First-principles data

Crystal & Case & Method & Remark & Fractional surface coverage by the molecules' van der Waals spheres & Largest pinhole diameter [Å] & Mean top-atom height of the adsorbed molecules above the surface [Å] \\
\hline
a-Al$_2$O$_3$ (7.2 OH/nm²) & inhibitor layer of 1-hexyne (bound by BuCCH + H* → C6H11*), 1.11 nm² cell, 0.9 molecules per nm² & r²SCAN+rVV10 & one patch of a glass that a learned potential made; sensitive to the site; the slab has a lower form; this layer may not form & 0.34 & 6.0 & 2.5 \\
β-Si$_3$N$_4$(0001) surface with OH and NH densities of 6.0 and 6.0 nm⁻², respectively & inhibitor layer of butanal (bound by butanal + H* → C4H9O*), 1.50 nm² cell, 0.7 molecules per nm² & r²SCAN+rVV10 & the slab has a lower form; this layer may not form & 0.21 & 8.7 & 4.0 \\
bare Ru(0001) & inhibitor layer of methanesulfonic acid (bound by MeSO3H → CH3SO3* + ½ H2), 1.57 nm² cell, 0.6 molecules per nm² & r²SCAN+rVV10 & - & 0.13 & 11.0 & 4.7 \\
bare W(110) & inhibitor layer of (dimethylamino)dimethyl(octyl)silane (bound by SiMe2(nOct)(NMe2) → SiC11H26N* + CH3*), 1.48 nm² cell, 0.7 molecules per nm² & r²SCAN+rVV10 & this form may be reached only by further steps & 0.62 & 3.5 & 4.7 \\